Relaxed structures from a DFT study of the reaction Pt(CH3)2(CO)2* → Pt(CH3)(CO)2* + CH3* on Si-terminated PtSi(011) (axes b < a < c) precovered with 5.7 I per nm²

They can include metastable forms and reference structures, such as a clean host or a free molecule. Learned potentials proposed many of the starting structures, and made any amorphous part.

A slab (I9Pt48Si48), relaxed in rev-vdW-DF2 with the first 48 atoms held:
105
Lattice="13.2958 0 0 -5.9615 11.8844 0 0 0 27.5" pbc="T T F"
Si 6.135 1.099 6
Si 12.101 1.52 6
Si 1.321 4.07 6
Si 7.286 4.491 6
Si -3.494 7.041 6
Si 2.472 7.462 6
Si 4.988 10.012 6
Si -2.342 10.433 6
Pt 3.877 0.831 6.859
Pt 8.06 2.352 6.859
Pt -0.938 3.802 6.859
Pt 3.245 5.323 6.859
Pt 7.544 6.773 6.859
Pt -1.569 8.294 6.859
Pt 2.729 9.744 6.859
Pt 6.912 11.265 6.859
Pt 10.164 0.376 7.21
Pt 1.167 1.826 7.21
Pt 5.35 3.347 7.21
Pt 9.648 4.797 7.21
Pt 0.535 6.318 7.21
Pt 4.834 7.768 7.21
Pt -4.279 9.289 7.21
Pt 0.019 10.739 7.21
Si 7.906 0.108 8.069
Si 10.422 2.658 8.069
Si 3.091 3.079 8.069
Si 5.607 5.629 8.069
Si -1.723 6.051 8.069
Si 0.793 8.601 8.069
Si 6.758 9.022 8.069
Si -4.021 11.572 8.069
Si 4.608 0.151 9.099
Si 7.124 2.701 9.099
Si -0.206 3.122 9.099
Si 2.31 5.672 9.099
Si 8.275 6.093 9.099
Si -2.505 8.643 9.099
Si 3.461 9.065 9.099
Si 5.977 11.615 9.099
Pt 0.567 0.984 9.958
Pt 4.866 2.433 9.958
Pt 9.049 3.955 9.958
Pt 0.051 5.405 9.958
Pt 4.234 6.926 9.958
Pt 8.533 8.376 9.958
Pt -0.58 9.897 9.958
Pt 3.719 11.347 9.958
Pt 1.545 7.897 10.246
Pt 6.942 0.465 10.281
Pt 11.153 1.964 10.286
Pt 2.137 3.436 10.305
Pt 6.367 4.926 10.274
Pt -2.689 6.419 10.27
Pt 5.822 9.397 10.267
Pt -3.276 10.883 10.269
Si 2.846 1.285 11.127
Si 8.912 1.66 11.125
Si -1.965 4.278 11.081
Si 4.13 4.618 11.103
Si 6.539 7.24 11.104
Si -0.695 7.592 11.072
Si 1.711 10.202 11.099
Si 7.808 10.553 11.166
Si -0.481 1.23 12.212
Si -1.583 10.127 12.245
Si 4.41 10.579 12.245
Si 5.537 1.654 12.26
Si 8.033 4.22 12.304
Si 0.722 4.603 12.269
Si 3.231 7.178 12.265
Si 9.199 7.585 12.279
Pt 0.908 6.921 13.016
Pt 5.223 8.387 12.983
Pt -3.926 9.851 13.003
Pt 10.503 0.979 13.104
Pt 1.494 2.396 13.105
Pt 5.686 3.952 13.073
Pt 10.037 5.395 13.055
Pt 0.418 11.288 13.052
Pt 3.64 0.477 13.195
Pt 7.847 1.943 13.245
Pt -1.243 3.418 13.168
Pt 3.015 4.905 13.185
Pt 7.263 6.387 13.212
Pt -1.771 7.837 13.173
Pt 2.46 9.356 13.188
Pt 6.701 10.868 13.274
Si 3.735 2.764 14.146
Si -0.967 5.701 14.105
Si 4.987 6.154 14.099
Si 0.18 9.046 14.097
Si 9.801 3.192 14.153
Si 7.464 8.678 14.156
Si 2.82 11.564 14.238
Si 0.795 0.541 14.492
I -3.169 11.119 15.641
I 6.887 0.989 15.745
I 3.848 10.504 16.281
I -0.123 5.238 16.382
I 9.409 3.761 16.537
I 4.666 6.615 16.506
I -0.382 1.223 16.586
I 3.755 2.809 16.642
I -0.179 9.171 16.561
